a-InGaO (In:Ga = 3:1), In atom (bonded to 5 O; 3.62 Å from the defect) at interstitial H (charge +1; as a hydroxyl; nearest metals Ga at 2.4 Å, In at 2.6 Å, In at 2.7 Å, In at 2.8 Å and In at 3.1 Å) by r2SCAN meta-GGA (remark: not checked against measurements; a learned potential made the glass; without the cell's charged background, about 0.2 eV higher per unit of positive charge; with the core hole its sign may differ) → initial-state ΔBE(In 1s) vs. the In mean in the defect-free film -0.03 eV, initial-state ΔBE(In 1s) vs. the same atom without the defect -0.01 eV
amorphous 3:1:1 indium-gallium-zinc oxide, In atom (bonded to 6 O; 3.76 Å from the defect) at interstitial H (charge -1; as H on metal; nearest metals In at 1.7 Å, Ga at 2.4 Å, Ga at 2.9 Å, In at 2.9 Å and In at 3.2 Å) by r2SCAN meta-GGA (remark: not checked against measurements; a learned potential made the glass; usually not the lowest form at this charge; without the cell's charged background, about 0.2 eV higher per unit of positive charge; with the core hole its sign may differ) → initial-state ΔBE(In 1s) vs. the In mean in the defect-free film -0.06 eV, initial-state ΔBE(In 1s) vs. the same atom without the defect 0.00 eV
amorphous In-Ga oxide (In:Ga = 1:5), In atom (neighbours O at 2.11, 2.11, 2.13, 2.19, 2.21 and 2.46 Å; nearest metal Ga at 2.94 Å), defect-free, quenched sample 6 by r2SCAN meta-GGA (remark: not checked against measurements; a learned potential made the glass) → initial-state ΔBE(In 1s) vs. the In mean in the defect-free film -0.01 eV
amorphous In-Zn oxide (In:Zn = 5:1), In atom (bonded to 6 O; 2.93 Å from the defect) at interstitial H (charge -1; as a hydroxyl; nearest metals In at 2.4 Å, Zn at 2.5 Å, In at 2.7 Å, In at 2.9 Å and In at 2.9 Å) by r2SCAN meta-GGA (remark: not checked against measurements; a learned potential made the glass; it may ionize in a larger cell; metals trap two of the electrons, and in HSE06 such forms are almost never as stable as charge +1; without the cell's charged background, about 0.2 eV higher per unit of positive charge; with the core hole its sign may differ) → initial-state ΔBE(In 1s) vs. the In mean in the defect-free film -0.03 eV, initial-state ΔBE(In 1s) vs. the same atom without the defect 0.11 eV
amorphous In-Zn oxide (In:Zn = 2:1), In atom (bonded to 6 O; to 5 O without the defect; 2.54 Å from the defect) at two interstitial H from a split H2 (charge 0; as one H on metal and a hydroxyl; the metals nearest to either H are Zn at 1.6 Å, Zn at 2.4 Å, In at 2.5 Å, Zn at 2.6 Å and In at 2.7 Å) by r2SCAN meta-GGA (remark: not checked against measurements; a learned potential made the glass; with the core hole its sign may differ) → initial-state ΔBE(In 1s) vs. the In mean in the defect-free film 0.14 eV, initial-state ΔBE(In 1s) vs. the same atom without the defect 0.07 eV
a-InGaO (In:Ga = 2:1), In atom (bonded to 6 O; 3.07 Å from the defect) at interstitial H (charge +1; as a hydroxyl; nearest metals In at 2.5 Å, In at 2.5 Å, In at 2.6 Å, In at 2.9 Å and Ga at 3.0 Å) by r2SCAN meta-GGA (remark: not checked against measurements; a learned potential made the glass; without the cell's charged background, about 0.2 eV higher per unit of positive charge; with the core hole its sign may differ) → initial-state ΔBE(In 1s) vs. the In mean in the defect-free film 0.37 eV, initial-state ΔBE(In 1s) vs. the same atom without the defect 0.11 eV
a-InGaZnO4 (cooling rate 270 K/ps), In atom (bonded to 5 O; 2.67 Å from the defect) at interstitial H (charge +1; as a hydroxyl; nearest metals Zn at 2.3 Å, Zn at 2.6 Å, In at 2.7 Å, Ga at 2.7 Å and Zn at 2.7 Å) by r2SCAN meta-GGA (remark: not checked against measurements; a learned potential made the glass; without the cell's charged background, about 0.2 eV higher per unit of positive charge; with the core hole its sign may differ) → initial-state ΔBE(In 1s) vs. the In mean in the defect-free film 0.42 eV, initial-state ΔBE(In 1s) vs. the same atom without the defect 0.36 eV
amorphous In-Ga oxide (In:Ga = 1:1), In atom (bonded to 5 O; 3.94 Å from the defect) at an O vacancy holding one H (charge -1; as H on metal; the missing O was bonded to 1 In and 2 Ga; nearest metals Ga at 1.6 Å, Ga at 1.6 Å, In at 2.3 Å, In at 3.4 Å and Ga at 3.6 Å) by r2SCAN meta-GGA (remark: not checked against measurements; a learned potential made the glass; metals trap two of the electrons, and in HSE06 such forms are almost never as stable as charge +1; without the cell's charged background, about 0.2 eV higher per unit of positive charge; with the core hole its sign may differ) → initial-state ΔBE(In 1s) vs. the In mean in the defect-free film 0.29 eV, initial-state ΔBE(In 1s) vs. the same atom without the defect -0.04 eV